Calculated properties

With the study of doping limits (r2SCAN, against HSE06's band edges), we obtain for CuBe2GaTe4 in I-42m an n-type doping limit (E_CBM − EF) of 0.74 eV, an E_pin(p-type) − E_VBM of 0.01 eV and a max(n-type doping limit below CBM, p-type doping limit above VBM) of 0.74 eV.

With r2SCAN, we obtain for the (1 2 -1) surface of monoclinic Sr8Hf7ZrN16 in #12 an E_surf of 0.82 J/m².

Calculations on the (0001) surface of CaHg3 in P63/mmc (sites: 1) with RPA, on RPBE's structures (remark: relaxed again to a volume 11% larger than its try's) yield a RPA adsorption energy of O of -0.47 eV.

With RPBE, we obtain for the (3 1 2) surface of tetragonal Ag4SnSe5 in #87 (remark: relaxed again to a volume 10% larger than its try's) a ΔE_CO* (RPBE) of -0.36 eV.

With r2SCAN, we obtain for tetragonal La2Ir in #87 an E_form of -0.62 eV atom⁻¹.

Calculations on monoclinic CsSmW2O8 in #15 with r2SCAN yield a D_calc of 7.64 g cm⁻³ and a ΔE vs. competing phases of -23 meV per atom.

With PBEsol, we obtain for the (1 1 2) surface of triclinic Cu3Nb2O8 in #2 an E_surf of 0.62 J/m².

Calculations on Mn24ZrSi7O32F16 in Cm with r2SCAN+U yield a largest site-resolved magnetic moment of 4.23 Bohr magnetons, a magnetization of 0.00 T and a ferromagnetic stabilization energy relative to the lowest competing magnetic order of -24 meV per magnetic atom.

With HSE06, we obtain for AgMn4O8 in Cm a calculated VBM–CBM gap of 1.97 eV.

With r2SCAN+rVV10, we obtain for the (10-12) surface of trigonal Y2ScN3 in #164 a χ (semilocal DFT) of 3.09 eV and a semilocal IP of 3.51 eV.

Calculations on the (0 0 1) surface of tetragonal LaInO in #129 with r2SCAN yield an E_surf of 0.91 J/m².

With r2SCAN, we obtain for the (1 1 0) surface of triclinic Ca2SnGeSi2O10 in #2 an E_surf of 0.77 J/m².

With r2SCANh, we obtain for cubic Mg32BC15 in #229 an E_form of 0.19 eV atom⁻¹.

Calculations on Mg2HgCdS4 in I-42m with r2SCAN yield a mean atomic volume of 24.1 A^3/atom.

With r2SCAN+rVV10, we obtain for orthorhombic Hf3ZnN in #63 a degree of elongation of the equilibrium particle shape of 1.01, a flatness of the equilibrium crystal shape of 1.048, a percentage of total facet area from the dominant form in the equilibrium morphology of 28 %, a weighted surface energy of the Wulff shape of 2.39 J/m², a formation energy ΔEf for a 5 nm crystallite of -0.712 eV atom⁻¹ and a sphericity of the Wulff shape of 0.95.

With the study of a defect in HSE06 (with r2SCAN's lattice and size correction), we obtain for F on O's site in La2WO6 in Pmn21 a HSE06 ionization energy of the deepest defect level, measured from the nearer band edge of 0.66 eV and an EC − ED of the dopant (HSE06) of 0.66 eV.

Calculations on the (010) surface of TiP2S6 in Fdd2 with r2SCAN+rVV10 yield an E_surf of 0.37 J/m².

With r2SCAN, we obtain for the (1 0 5) surface of orthorhombic Sc5AsS4 in #71 a workfunction of 2.90 eV.

Calculations on a neutral tellurium vacancy in orthorhombic Ba2MgTe3 in #62 (at the Te-rich extreme) with r2SCAN+rVV10 yield a defect formation enthalpy ΔHf of 3.76 eV.

Calculations on CuBS2 in I-42d with the study of doping limits (r2SCAN, against HSE06's band edges) yield an E_pin(p-type) − E_VBM of -0.73 eV and an n-type doping limit (E_CBM − EF) of 1.49 eV.

Calculations on monoclinic In2O2(TeO3) in #14 with r2SCAN for the defects, against the other code's G0W0 band edges yield a p-type Fermi-level pinning energy relative to the G₀W₀ valence band maximum of 2.49 eV and an n-type doping limit below the G0W0 CBM of 0.40 eV.

With r2SCAN, we obtain for tetragonal ScSnO in #129 an E_form of -2.20 eV atom⁻¹.

Calculations on orthorhombic GdIrSb in #62 with r2SCAN+rVV10 yield a shear elastic modulus of 54 GPa and an elastic modulus of 143 GPa.

Calculations on pyrite-type zinc diselenide with HSE06 yield a mean atomic volume of 21.0 A^3/atom.